Simulation summary

With PBEsol ΔSCF on r2SCAN+rVV10 geometries, we obtain for an O atom (bonded to H and C, and to Hf of the surface; accepting an H bond from N, donating an H bond to O) of intact adsorbed iPrOH on aminated monoclinic HfO2(001), with 3.8 bridging NH2 and 3.8 bridging OH per nm² (coverage 0.95 per nm²) (remark: not checked against measurements; the surface is metastable, as it has a lower form) a ΔE<sub>B</sub> O 1s vs. gas-phase iPrOH O bonded to H and C of -0.87 eV.
Calculations on an O atom (bonded to C and Ti) of intact adsorbed Ti(OMe)4 on (2×2) phase of fcc-site O on Ir(111) at 1/4 ML coverage (coverage 0.98 per nm²) with RPBE ΔSCF on r2SCAN+rVV10 geometries (remark: not checked against measurements; a bond of the surface opens) yield a core-level O 1s binding-energy shift (relative to O bonded to C and Ti in gaseous Ti(OMe)4, after adding the adsorbate-free surface's work function) of -0.02 eV.
Calculations on an O atom (of a hydroxyl; neighbours Ga at 1.89 Å (which has 4 O), Ga at 1.94 Å (4 O); H at 0.968 Å; 0.97 Å from the defect) at interstitial H (charge +1; as a hydroxyl; nearest metals Ga at 2.5 Å, Ga at 2.6 Å, Ga at 3.1 Å, Ga at 3.4 Å and Ga at 3.5 Å) in amorphous Ga-Zn-O with Ga:Zn = 5:1 with r2SCAN ΔSCF (remark: a learned potential made the glass; without the cell's charged background, about 0.2 eV higher per unit of positive charge) yield an O 1s core-level shift (CLS) from the mean O binding energy in the pristine film of 2.41 eV.
With HSE06 ΔSCF on r2SCAN geometries, we obtain for an O atom (of a hydroxyl; neighbours Zn at 2.20 Å (which has 5 O), In at 2.25 Å (6 O), In at 2.32 Å (5 O), In at 2.46 Å (6 O); H at 0.975 Å; 0.98 Å from the defect) at interstitial H (charge +1; as a hydroxyl; nearest metals Zn at 2.6 Å, In at 2.6 Å, In at 2.7 Å, In at 2.7 Å and In at 2.8 Å) in amorphous 5:1:3 indium-gallium-zinc oxide (remark: a learned potential made the glass; without the cell's charged background, about 0.2 eV higher per unit of positive charge) an O 1s core-level shift (CLS) from the mean O binding energy in the pristine film of 1.57 eV.
With PBEsol ΔSCF on r2SCAN geometries, we obtain for a defect pair of Ga-site Mg and Ga-site Al in monoclinic gallium oxide (charge -1, on the Ga site with 6 O at 1.94 to 2.08 Å, atom: O with 1 Ga at 1.81 Å, 1 Al at 1.83 Å and 1 Mg at 2.03 Å, 1.8 Å from the defect) (remark: such values missed their lab check) an O 1s core-level shift relative to the same site in the perfect crystal of -0.91 eV and an O 1s core-level binding energy shift relative to the average over O sites in the perfect crystal of -1.13 eV.
With r2SCAN ΔSCF, we obtain for an O atom (of a hydroxyl; neighbours Zn at 1.99 Å (which has 4 O), Zn at 2.01 Å (4 O), Zn at 2.18 Å (3 O); H at 0.992 Å; 0.99 Å from the defect) at interstitial H (charge -1; as a hydroxyl; nearest metals Zn at 2.3 Å, Zn at 2.5 Å, Zn at 2.6 Å, Zn at 2.6 Å and Ga at 2.8 Å) in amorphous Ga-Zn-O with Ga:Zn = 1:1 (remark: a learned potential made the glass; metals trap two of the electrons; without the cell's charged background, about 0.2 eV higher per unit of positive charge) an O 1s core-level shift (CLS) from the mean O binding energy in the pristine film of 0.28 eV.
Calculations on an O atom (bonded to 4 Hf at 2.13 to 2.35 Å; 2.1 Å from the defect's centre; 6.3 Å into the amorphous HfO2 from the interface) at an O vacancy (charge +2; 4.2 Å into the amorphous HfO2 from the interface) in a stack of amorphous HfO2 on monolayer WSe2 with PBEsol ΔSCF on HSE06+D3(BJ) geometries (remark: atoms' shifts narrowly missed their lab check; one small model of the interface; atoms move off their sites) yield an O 1s binding energy shift relative to the average inside the defect-free amorphous HfO<sub>2</sub> of 0.50 eV, an initial-state (IS) core-level shift ΔE<sub>IS</sub> of O 1s, with the mean binding energy inside the defect-free amorphous HfO<sub>2</sub> taken as zero of 0.57 eV and an O 1s final-state shift, referenced to the mean peak position in the interior of the pristine amorphous HfO<sub>2</sub> of -0.07 eV.
Calculations on Y-site Sc in cubic yttrium oxide (charge 0, on the Y site with 6 O at 2.28 Å, atom: O with 1 Sc at 2.18 Å and 3 Y at 2.26 to 2.33 Å, 2.2 Å from the defect) with r2SCAN ΔSCF (remark: such values missed their lab check) yield an O 1s core-level shift relative to the perfect crystal of -0.06 eV, an initial-state O 1s binding-energy shift with respect to the pristine crystal of -0.01 eV and a ΔE<sub>B</sub>(O 1s) due to final-state effects (vs. the pristine host) of -0.05 eV.
Calculations on an O atom (in C6H14O2Ti; bonded to C and Ti; one of 2 alike) of the adsorbed product of the step O-H* + O-Ti(OiPr)3* → (O)2Ti(OiPr)2* + iPrOH (earlier: Ti(OiPr)4 binds at O-H and loses OiPr as iPrOH) on OH-terminated amorphous InGaZnO<sub>4</sub> (6.9 OH nm⁻²) (coverage 0.86 per nm²) with PBEsol ΔSCF on r2SCAN+rVV10 geometries (remark: not checked against measurements; one small patch, and a learned potential made the glass; the surface is metastable, as it has a lower form; the product may have lower forms) yield an O 1s core-level shift (CLS) vs. O bonded to C and Ti in gas-phase Ti(OiPr)4 of -0.59 eV.
Calculations on the O atom (of those within 4 Å) whose 1s level changes most at an O vacancy holding one H (charge +1) in amorphous In-Ga-Zn oxide (In:Ga:Zn = 3:2:1) with LAK ΔSCF on r2SCAN geometries (remark: not checked against measurements; a learned potential made the glass; without the cell's charged background, about 0.2 eV higher per unit of positive charge; some sites include a lasting rearrangement of the glass) yield a mean O 1s core-level binding-energy shift over 25 sites (relative to the O mean in the defect-free film) of 0.47 eV, an O 1s core-level binding energy shift relative to the O average in the defect-free film (minimum over 25 sites) of -0.83 eV, a shift in O 1s core-electron binding energy (ΔCEBE) from the O average of the film without defects, maximum of 25 sites of 1.57 eV, an O 1s core-level shift (CLS) averaged over the 3 sites with 3 Ga as bonded neighbours and referenced to the mean O binding energy in the defect-free film of 0.92 eV, a mean core-level binding-energy shift ΔE<sub>B</sub> of O 1s (4 sites bonded to 2 In and 2 Ga, zero at the O average of the defect-free film) of 0.86 eV and a mean core-level binding-energy shift ΔE<sub>B</sub> of O 1s (5 sites bonded to 3 In and 1 Ga, zero at the O average of the defect-free film) of 0.31 eV.
With r2SCAN ΔSCF, we obtain for an O atom (neighbours Ga at 1.80 Å (which has 4 O), Ga at 1.82 Å (3 O); 3.84 Å from the defect) at an O vacancy holding one H (charge -1; as H on metal; the missing O was bonded to 2 In, 1 Ga and 1 Zn; nearest metals Zn at 2.0 Å, Ga at 2.1 Å, In at 2.3 Å, In at 2.5 Å and In at 3.2 Å) in amorphous In-Ga-Zn oxide (In:Ga:Zn = 3:1:1) (remark: not checked against measurements; a learned potential made the glass; it may ionize in a larger cell; metals trap two of the electrons, and in HSE06 such forms are almost never as stable as charge +1; without the cell's charged background, about 0.2 eV higher per unit of positive charge) an O 1s core-level shift (CLS) from the mean O binding energy in the pristine film of -0.89 eV.
With HSE06 ΔSCF, we obtain for an O atom (bonded to 2 Si at 1.62 Å with an angle of 148°; 2.4 Å from the defect's centre; 5.5 Å into the amorphous SiO2 from the other interface) at an O vacancy (charge 0; 4.5 Å into the amorphous SiO2 from the interface) in a stack of SiO2 on Si0.75Ge0.25(001) strained to Si (remark: atoms' shifts narrowly missed their lab check; one small model of the interface; the alloy is an ordered stand-in) an O 1s binding energy shift relative to the average inside the defect-free amorphous SiO<sub>2</sub> of -0.21 eV.
Calculations on an O atom (neighbours Ga at 1.92 Å (which has 4 O), Ga at 1.98 Å (3 O), Ga at 2.03 Å (5 O), Zn at 2.18 Å (4 O); 2.8 Å from the defect) at interstitial H (charge -1; as H on metal; nearest metals Ga at 1.5 Å, Ga at 3.3 Å, Zn at 3.3 Å, Ga at 3.3 Å and Ga at 3.4 Å) in amorphous Ga-Zn-O with Ga:Zn = 2:1 with r2SCAN ΔSCF (remark: not checked against measurements; a learned potential made the glass; usually not the lowest form at this charge; includes a lasting rearrangement of the glass; without the cell's charged background, about 0.2 eV higher per unit of positive charge) yield an O 1s core-level shift (CLS) from the mean O binding energy in the pristine film of 0.73 eV.
Calculations on a surface O atom (bonded to 2 Al, and to Ru of the adsorbate; accepting an H bond from O; 0.1 Å below the adsorbate-free surface's top heavy atom) beside the adsorbed product of the step O-H* + RuCp2 → O-Ru(C5H5)* + CpH on hydroxyl-terminated α-Al<sub>2</sub>O<sub>3</sub>(0001) at a bridging OH coverage of 15.3 nm⁻² (coverage 0.73 per nm²) with r2SCAN ΔSCF on r2SCAN+rVV10 geometries (remark: its lab check passed, but had no case like this; the product may have lower forms) yield a ΔE<sub>B</sub>(O 1s) relative to the substrate line of -1.13 eV, an initial-state part of BE(O 1s) − BE(substrate O 1s) of -0.79 eV and an O 1s final-state shift vs. the substrate line of -0.34 eV.
Calculations on an O atom (of a hydroxyl; neighbours Zn at 1.93 Å (which has 6 O), Zn at 2.02 Å (5 O); H at 0.967 Å; 0.97 Å from the defect) at interstitial H (charge -1; as a hydroxyl; nearest metals Zn at 2.3 Å, Zn at 2.4 Å, Zn at 2.6 Å, Ga at 2.8 Å and Ga at 3.5 Å) in amorphous 1:2:1 indium-gallium-zinc oxide with HSE06 ΔSCF on r2SCAN geometries (remark: a learned potential made the glass; metals trap two of the electrons, and in HSE06 such forms are almost never as stable as charge +1; includes a lasting rearrangement of the glass; without the cell's charged background, about 0.2 eV higher per unit of positive charge) yield an O 1s core-level shift (CLS) from the mean O binding energy in the pristine film of 0.78 eV.
Calculations on an O atom (bonded to 2 Si at 1.61 to 1.64 Å with an angle of 128°; 3.8 Å from the defect's centre; 0.9 Å into the amorphous SiO2 from the Si0.75Ge0.25/SiO2 interface at the channel's upper face) at P on Si's site with added H (charge 0; 1.9 Å into the Si0.75Ge0.25 from the Si0.75Ge0.25/SiO2 interface at the channel's upper face) in a stack of HfO<sub>2</sub>/SiO<sub>2</sub> on Si<sub>0.75</sub>Ge<sub>0.25</sub>(001) pseudomorphically strained to Si with HSE06 ΔSCF (remark: atoms' shifts narrowly missed their lab check; one small model of the interface; the alloy is an ordered stand-in) yield an O 1s BE shift vs. the mean BE inside defect-free a-SiO<sub>2</sub> on the channel's top surface of -0.79 eV.
With HSE06 ΔSCF, we obtain for an O atom (bonded to 3 Al at 1.71 to 1.84 Å; 2.3 Å from the defect's centre; 2.8 Å into the amorphous Al2O3 from the interface) at an O vacancy (charge +2; 2.6 Å into the amorphous Al2O3 from the interface) in a stack of all-amorphous Al<sub>2</sub>O<sub>3</sub>-on-SiO<sub>2</sub> stack (remark: atoms' shifts narrowly missed their lab check; one small model of the interface; not converged with the cell's size) an O 1s binding energy shift relative to the average inside the defect-free amorphous Al<sub>2</sub>O<sub>3</sub> of 2.96 eV.
Calculations on Al on Sc's site next to a vacancy of O in cubic Sc2O3 in Ia-3 (charge 0, on the Sc site with 6 O at 2.12 Å, atom: O with 1 Al at 1.97 Å and 3 Sc at 2.10 to 2.16 Å, 2.0 Å from the defect) with HSE06 ΔSCF on r2SCAN geometries (remark: such values missed their lab check) yield an O 1s core-level shift relative to the perfect crystal of -0.08 eV.
Calculations on an O atom (bonded to 1 In at 2.02 Å and 2 Hf at 2.11 to 2.12 Å; 2.4 Å from the defect's centre; 0.3 Å into the amorphous In3GaZn2O8 from the interface) at an O vacancy (charge 0; 0.7 Å into the amorphous In3GaZn2O8 from the interface) in a stack of all-amorphous HfO<sub>2</sub>-on-In<sub>3</sub>GaZn<sub>2</sub>O<sub>8</sub> stack with PBEsol ΔSCF on HSE06 geometries (remark: atoms' shifts narrowly missed their lab check; one small model of the interface) yield a defect-induced shift in the O 1s binding energy of the same atom of 0.16 eV, an O 1s core-level shift in the initial-state approximation, with respect to the same atom in the absence of the defect of 0.25 eV and an O 1s chemical shift due to final-state effects, relative to the same atom in the defect-free system of -0.09 eV.
Calculations on the O atom (of those within 4 Å) whose 1s level changes most at an O vacancy (charge 0) in amorphous In-Ga-O with In:Ga = 1:2 with LAK ΔSCF on r2SCAN geometries (remark: not checked against measurements; a learned potential made the glass; some sites may ionize in a larger cell; some sites include a lasting rearrangement of the glass) yield a mean O 1s core-level binding-energy shift over 33 sites (relative to the O mean in the defect-free film) of -0.14 eV, an O 1s core-level binding energy shift relative to the O average in the defect-free film (minimum over 33 sites) of -1.08 eV, a shift in O 1s core-electron binding energy (ΔCEBE) from the O average of the film without defects, maximum of 33 sites of 0.84 eV, an O 1s XPS BE shift variability between sites (1 SD, n = 33) of 0.49 eV, an O 1s core-level shift (CLS) averaged over the 4 sites with 3 Ga as bonded neighbours and referenced to the mean O binding energy in the defect-free film of 0.34 eV and a mean core-level binding-energy shift ΔE<sub>B</sub> of O 1s (9 sites bonded to 2 In and 1 Ga, zero at the O average of the defect-free film) of -0.55 eV.
Calculations on a vacancy of O next to a vacancy of O in α-quartz GeO2 in P3121 (charge +2, atom: O with 3 Ge at 1.88 to 1.92 Å, 1.9 Å from the defect) with r2SCAN ΔSCF (remark: such values missed their lab check; an unsure alignment) yield an O 1s core-level shift relative to the perfect crystal of 2.34 eV and an initial-state O 1s binding-energy shift with respect to the pristine crystal of 2.64 eV.
With PBEsol ΔSCF on r2SCAN+rVV10 geometries, we obtain for an O atom (bonded to C and Al; accepting 2 H bonds from O) of intact adsorbed AlMe2(OiPr) on β-Si<sub>3</sub>N<sub>4</sub>(0001) slab terminated by 6.0 OH and 6.0 NH per square nanometer of surface (coverage 0.67 per nm²) (remark: not checked against measurements; the surface is metastable, as it has a lower form) an O 1s binding energy shift relative to O bonded to C and Al in gas-phase AlMe2(OiPr) of -0.08 eV.
Calculations on a defect pair of In-site Mo and O-site C in bixbyite indium oxide (charge +1, on the In site with 6 O at 2.13 to 2.23 Å, atom: O with 1 Mo at 1.95 Å and 3 In at 2.26 to 2.38 Å, 2.0 Å from the defect) with PBEsol ΔSCF on r2SCAN geometries (remark: such values missed their lab check) yield an O 1s core-level shift relative to the perfect crystal of 0.74 eV.
Calculations on an added O atom (bonded to 2 Si at 1.62 Å with an angle of 162°; 3.5 Å into the Si from the Si/SiO2 interface at the channel's upper face) at interstitial O (charge 0; 3.5 Å into the Si from the Si/SiO2 interface at the channel's upper face) in a stack of HfO<sub>2</sub>/SiO<sub>2</sub>/(001) Si heterostructure with HSE06 ΔSCF (remark: atoms' shifts narrowly missed their lab check; one small model of the interface; includes this model's interface dipole) yield an O 1s BE shift vs. the mean BE inside defect-free a-SiO<sub>2</sub> on the channel's top surface of -1.46 eV.